Computed values

kesterite-type Cu2ZnGeTe4, lithium interstitial defect by the study of a defect (r2SCAN, against HSE06's band edges) -> ΔHf of the defect at EF = E_VBM + Eg/2 in its most favorable growth limit 0.74 eV, energy to form the interstitial from its elemental reservoir at a mid-gap Fermi level -0.99 eV
SrMg3Ag2 in P6/mmm by r2SCAN+rVV10 -> average surface energy of the equilibrium crystal shape 0.91 J/m^2, percentage area of the main crystallographic form in the equilibrium habit 26 %, ECS flatness 1, elongation ratio of the Wulff shape 1.08, Wulff shape sphericity Ψ 0.98, energy of formation for a particle 5 nanometres in size -0.026 eV atom⁻¹
Ti3Sn2O10 in P-42_1m by HSE06 -> calculated smallest direct band-gap energy Eg,dir 3.56 eV
Mg2Co3Si in R-3m by PBEsol -> volumetric mass density 5.50 g/cm3, E_compound − E_competing phases 21 meV atom⁻¹, density of states at the Fermi level 1.12 per eV per atom
CaPt2Zn4 in P4_2/mnm, (1 0 0)-oriented surface by r2SCAN -> r2SCAN molecular adsorption energy of H2 -0.09 eV
Ge3TeSe2 in P3m1, (11-20)-oriented surface by band alignment in G0W0 (on r2SCAN's bands) (remark: a learned potential puts a cut that couldn't be used 0.06 J/m² lower) -> ionization energy (G0W0) 5.17 eV, E_vac − E_CBM (G0W0, most stable face) 4.41 eV
Li2CaO2 in P-3m1 by r2SCAN+U ΔSCF -> Eu(II) luminescence Stokes shift 0.37 eV
BeGa2S4 in I-4, (1 0 0)-oriented surface by r2SCAN -> valence band maximum below the vacuum level 6.5 eV
paraelectric BaAl2O4 by r2SCAN0 -> calculated smallest direct band-gap energy Eg,dir 6.81 eV, volumetric mass density 4.12 g/cm3, E_compound − E_competing phases -22 meV atom⁻¹; vs experiment: BaAl2O4 (P63): band gap 5.8 eV (approximate), density 3.99 g/cm³
Mo2Ni3Si Laves phase, (0001)-oriented surface by r2SCAN -> specific surface energy 2.9 J/m^2
MgO by NEVPT2 -> d–d excitation energy to the ³T_2(F) state of nickel(II) 1.147 eV, Ni²⁺ ³A_2 → ³T_1(F) transition energy 1.95 eV, Ni²⁺ ³A_2 → ³T_1(P) transition energy 3.49 eV
CdAu2SiO4 in I-4 by HSE06 (remark: or more) -> min[E_CB2(k) − E_CB1(k)] for k near the CBM (HSE06) 3 eV
Sr3CdO in P4/mmm by r2SCAN+rVV10 -> maximum local magnetic moment 0.19 μB, μ_0M_s 0.00 T, abs((N_↑ − N_↓)/(N_↑ + N_↓)) at EF 0.00 %, FM stabilisation energy against the most favourable competing order -26 meV per magnetic atom
HfIrSi in Pnma by r2SCAN -> bulk modulus B0 228 GPa
BiGaTeO6 in P-31c by r2SCAN+rVV10 -> volumetric mass density 7.28 g/cm3, E_compound − E_competing phases -6 meV atom⁻¹, cohesive energy 4.35 eV atom⁻¹
LaMn3Rh4O12 in Im-3 by HSE06 -> E_f -1.7 eV atom⁻¹